Calculated properties

Crystal & Symmetry & System & Theory & Remark & Result \\
\hline
C$_{5}$H$_{10}$N$_{10}$S$_{2}$ & P-1 & - & HISS & doubtful & hole mass (harmonic mean over directions) 8.018 m_e \\
karrooite (magnesium dititanate) & Cmcm & +1.6% biaxial strain in the (010) plane & GFN1-xTB (tight binding) & - & hole mass (harmonic mean over directions) 0.809 m_e; energy relative to the unstrained cell 3.517 meV/atom; mean in-plane stress, positive in tension 3.484 GPa \\
C6H7N3O3 & P21/c & +1.6% biaxial strain in the (001) plane & optB88-vdW & - & hole mass (harmonic mean over directions) 5.357 m_e \\
CsScH2P2O8 & P21/c & +1.5% uniaxial strain along [100] & vdW-DF-C09 & doubtful & hole mass (harmonic mean over directions) 3.422 m_e \\
LaCN$_{2}$Cl & P2$_{1}$/m & -2.4% biaxial strain in the (001) plane & revTPSS & doubtful & hole mass (harmonic mean over directions) 0.922 m_e \\
SrGaTaO$_{5}$ & C2/c & +0.75% uniaxial strain along [010] & r2SCAN & - & hole mass (harmonic mean over directions) 2.536 m_e; energy relative to the unstrained cell 0.460 meV/atom; uniaxial stress, positive in tension 1.557 GPa \\
AgAlSiTe$_{4}$ & I-4 & - & LDA & doubtful & hole mass (harmonic mean over directions) 0.288 m_e \\
Pb$_{4}$CdTe$_{5}$ & Immm & - & r2SCAN & doubtful & hole mass (harmonic mean over directions) 0.291 m_e \\
ScGeNO2 & Imma & - & r2SCAN & - & hole mass (harmonic mean over directions) 0.722 m_e; median energy of the optical transitions 6.697 eV \\
InGa$_{3}$BP$_{5}$ & R3m & - & BEEF-vdW & doubtful: the gap is so narrow that the bands may be inverted & hole mass (harmonic mean over directions) 0.261 m_e \\
CsAs$_{4}$N$_{3}$O$_{6}$ & P6/mmm & +5.4% shear strain between [1-100] and [11-20] & GAM & doubtful & hole mass (harmonic mean over directions) 3.007 m_e \\
Mg2NaAlSe4 & I-42m & - & r2SCAN & doubtful & hole mass (harmonic mean over directions) 1.643 m_e \\
Rb$_{3}$PoF & Pm-3m & - & LDA & - & hole mass (harmonic mean over directions) 0.465 m_e; shear modulus (Hill average) 14.92 GPa; Young's modulus (Hill average) 37.46 GPa; elastic constant C11 49.74 GPa; elastic constant C12 13.34 GPa \\
C$_{14}$H$_{24}$Pb$_{2}$ & C2/m & - & r2SCAN+D3(BJ) & doubtful & hole mass (harmonic mean over directions) 3.274 m_e \\
K$_{3}$TaSeTe$_{3}$ & R3m & -1% uniaxial strain along [0001] & PBEsol & - & hole mass (harmonic mean over directions) 0.645 m_e; energy relative to the unstrained cell 0.254 meV/atom; uniaxial stress, positive in tension -0.218 GPa \\
C$_{7}$H$_{8}$P$_{4}$Te & P2$_{1}$ & - & EV93 & - & hole mass (harmonic mean over directions) 0.810 m_e \\
KFeF$_{6}$ & R-3 & - & vdW-DF-cx & doubtful & hole mass (harmonic mean over directions) 4.726 m_e \\
C$_{14}$H$_{8}$O$_{2}$ & P2$_{1}$/c & - & r2SCAN & doubtful & hole mass (harmonic mean over directions) 7.458 m_e \\
LaAuO$_{2}$ & Pnnm & - & r2SCAN & doubtful & hole mass (harmonic mean over directions) 1.034 m_e \\
monoclinic magnesium tungstate & - & +1.5% uniaxial strain along [100] & PBEsol & doubtful & hole mass (harmonic mean over directions) 2.386 m_e \\
ScB$_{4}$P$_{5}$ & I-4 & - & MVS & - & hole mass (harmonic mean over directions) 0.564 m_e \\
CS$_{2}$ (carbon disulfide) & Pbcn & at 2 GPa & EV93 & doubtful & hole mass (harmonic mean over directions) 0.959 m_e \\
Na$_{5}$CuAs$_{2}$ & R-3m & - & PBEsol & - & hole mass (harmonic mean over directions) 0.490 m_e \\
C$_{4}$H$_{10}$ & P2$_{1}$/c & at 1 GPa & mTASK & doubtful & hole mass (harmonic mean over directions) 2.860 m_e \\